Computed values

r2SCAN+rVV10 gives C21H21NO in P1 an electron density of states mass of 9.0 m_e, an effective density of conduction states at 300 K of 6.8e+20 per cm³, a distance to the next conduction band of 0.06 eV, a hole mass of 9.7 m_e, a hole density of states mass of 9.4 m_e and an effective density of valence states at 300 K of 7.3e+20 per cm³. Measurements on SiC (P63mc) find a hole mass of 1 m_e (6H, p-type, Hall measurements). r²SCAN predicts that moissanite-6H (SiC) has an electron density of states mass of 1.9 m_e, an effective density of conduction states at 300 K of 6.5e+19 per cm³, a distance to the next conduction band of 0.00 eV, a hole mass of 1.2 m_e, a hole density of states mass of 2.3 m_e and an effective density of valence states at 300 K of 9e+19 per cm³. r²SCAN gives Tm3CeS6 in #11 an electron density of states mass of 0.82 m_e, an effective density of conduction states at 300 K of 1.9e+19 per cm³, a distance to the next conduction band of its spin of 0.35 eV, a hole density of states mass of 22 m_e, an effective density of valence states at 300 K of 2.5e+21 per cm³ and a distance to the next valence band of its spin of 0.00 eV. r2SCAN+rVV10 predicts that C8H16Cl2N4O2 in #4 has an electron density of states mass of 3.7 m_e, an effective density of conduction states at 300 K of 1.8e+20 per cm³, a distance to the next conduction band of 0.38 eV, a hole mass of 17 m_e, a hole density of states mass of 19 m_e and an effective density of valence states at 300 K of 2.1e+21 per cm³. r2SCAN+rVV10 gives C11H14O2S in #4 an electron density of states mass of 1.8 m_e, an effective density of conduction states at 300 K of 5.9e+19 per cm³, a distance to the next conduction band of 0.32 eV, a hole density of states mass of 16 m_e, an effective density of valence states at 300 K of 1.7e+21 per cm³ and a distance to the next valence band of 0.00 eV. r2SCAN+rVV10 gives C20H14Br4N6O6 in #2 an electron density of states mass of 11 m_e, an effective density of conduction states at 300 K of 9.5e+20 per cm³, a distance to the next conduction band of 0.32 eV, a hole mass of 15 m_e, a hole density of states mass of 9.5 m_e and an effective density of valence states at 300 K of 7.3e+20 per cm³. r²SCAN gives ZnLiCsS2 in #119 an electron density of states mass of 0.30 m_e, an effective density of conduction states at 300 K of 4.1e+18 per cm³, a distance to the next conduction band of 0.83 eV, a hole mass of 2.0 m_e, a hole density of states mass of 3.6 m_e and an effective density of valence states at 300 K of 1.7e+20 per cm³. r²SCAN predicts that Sr3SbBO3 in #194 has an electron density of states mass of 2.0 m_e, an effective density of conduction states at 300 K of 6.8e+19 per cm³, a distance to the next conduction band of 0.03 eV, a hole mass of 3.5 m_e, a hole density of states mass of 6.9 m_e and an effective density of valence states at 300 K of 4.5e+20 per cm³. r²SCAN predicts that CaB2S3O13 in #11 has an electron density of states mass of 0.63 m_e, an effective density of conduction states at 300 K of 1.3e+19 per cm³, a distance to the next conduction band of 0.27 eV, a hole mass of 9.8 m_e, a hole density of states mass of 10 m_e and an effective density of valence states at 300 K of 8.3e+20 per cm³. r2SCAN+rVV10 gives C9H10N2S2 in P-1 an electron density of states mass of 3.8 m_e, an effective density of conduction states at 300 K of 1.9e+20 per cm³, a distance to the next conduction band of 0.03 eV, a hole mass of 2.2 m_e, a hole density of states mass of 4.5 m_e and an effective density of valence states at 300 K of 2.4e+20 per cm³. r2SCAN+rVV10 predicts that InErCaCl6 in #163 has an electron density of states mass of 3.0 m_e, an effective density of conduction states at 300 K of 1.3e+20 per cm³, a distance to the next conduction band of 0.00 eV, a hole mass of 1.0 m_e, a hole density of states mass of 1.0 m_e and an effective density of valence states at 300 K of 2.5e+19 per cm³. r2SCAN+U predicts that UKCs2Br6 in #225 has an electron density of states mass of 0.31 m_e, an effective density of conduction states at 300 K of 4.3e+18 per cm³, a distance to the next conduction band of its spin of 0.12 eV, a distance to the conduction bottom of the other spin of 0.04 eV, a hole density of states mass of 22 m_e and an effective density of valence states at 300 K of 2.5e+21 per cm³. r2SCAN+U gives V3Sr2O9 in #14 an electron density of states mass of 4.9 m_e, an effective density of conduction states at 300 K of 2.7e+20 per cm³, a distance to the next conduction band of its spin of 0.00 eV, a hole density of states mass of 17 m_e, an effective density of valence states at 300 K of 1.8e+21 per cm³ and a distance to the next valence band of its spin of 0.00 eV. r2SCAN+U predicts that double perovskite MoNiSr2O6 in #87 has an electron density of states mass of 5.9 m_e, an effective density of conduction states at 300 K of 3.6e+20 per cm³, a distance to the next conduction band of its spin of 0.04 eV, a hole mass of 2.8 m_e, a hole density of states mass of 5.8 m_e and an effective density of valence states at 300 K of 3.5e+20 per cm³. r2SCAN+rVV10 gives BiLi2RbI6 in #148 an electron density of states mass of 3.9 m_e, an effective density of conduction states at 300 K of 1.9e+20 per cm³, a distance to the next conduction band of 0.02 eV, a hole mass of 2.4 m_e, a hole density of states mass of 8.2 m_e and an effective density of valence states at 300 K of 5.9e+20 per cm³. r²SCAN predicts that AgRb2F6 in #12 has an electron density of states mass of 9.8 m_e, an effective density of conduction states at 300 K of 7.7e+20 per cm³, a distance to the next conduction band of its spin of 0.31 eV, a hole mass of 47 m_e, a hole density of states mass of 19 m_e and an effective density of valence states at 300 K of 2e+21 per cm³. r²SCAN gives OsNa2K3O6 in #12 an electron density of states mass of 4.3 m_e, an effective density of conduction states at 300 K of 2.2e+20 per cm³, a distance to the next conduction band of its spin of 0.08 eV, a hole mass of 3.8 m_e, a hole density of states mass of 7.5 m_e and an effective density of valence states at 300 K of 5.2e+20 per cm³. r2SCAN+rVV10 gives HgLa7Br12 in #148 an electron density of states mass of 2.8 m_e, an effective density of conduction states at 300 K of 1.2e+20 per cm³, a distance to the next conduction band of its spin of 0.26 eV, a hole mass of 0.45 m_e, a hole density of states mass of 2.9 m_e and an effective density of valence states at 300 K of 1.2e+20 per cm³. r2SCAN+rVV10 gives Sn2NaSbCl8 in #10 an electron density of states mass of 2.4 m_e, an effective density of conduction states at 300 K of 9.2e+19 per cm³, a distance to the next conduction band of 0.00 eV, a hole mass of 0.66 m_e, a hole density of states mass of 0.68 m_e and an effective density of valence states at 300 K of 1.4e+19 per cm³. r2SCAN+rVV10 gives C12H14MgN4O10 in P-1 an electron density of states mass of 5.8 m_e, an effective density of conduction states at 300 K of 3.5e+20 per cm³, a distance to the next conduction band of 0.18 eV, a hole mass of 14 m_e, a hole density of states mass of 15 m_e and an effective density of valence states at 300 K of 1.5e+21 per cm³. r2SCAN+rVV10 gives BiTl3S3 in #11 an electron density of states mass of 1.1 m_e, an effective density of conduction states at 300 K of 2.7e+19 per cm³, a distance to the next conduction band of 0.00 eV, a hole mass of 0.32 m_e, a hole density of states mass of 0.53 m_e and an effective density of valence states at 300 K of 9.8e+18 per cm³. r2SCAN+rVV10 predicts that C6H20Br2N2O2 in #2 has an electron density of states mass of 1.2 m_e, an effective density of conduction states at 300 K of 3.1e+19 per cm³, a distance to the next conduction band of 0.81 eV, a hole mass of 8.1 m_e, a hole density of states mass of 9.2 m_e and an effective density of valence states at 300 K of 7e+20 per cm³. r2SCAN+rVV10 gives B5H9 in #107 an electron density of states mass of 1.4 m_e, an effective density of conduction states at 300 K of 4.4e+19 per cm³, a distance to the next conduction band of 0.99 eV, a hole mass of 3.4 m_e, a hole density of states mass of 5.9 m_e and an effective density of valence states at 300 K of 3.6e+20 per cm³. r2SCAN+U+rVV10 predicts that HfNiCl6 in #163 has an electron density of states mass of 28 m_e, an effective density of conduction states at 300 K of 3.7e+21 per cm³, a distance to the next conduction band of its spin of 0.00 eV, a hole mass of 7.7 m_e, a hole density of states mass of 15 m_e and an effective density of valence states at 300 K of 1.5e+21 per cm³.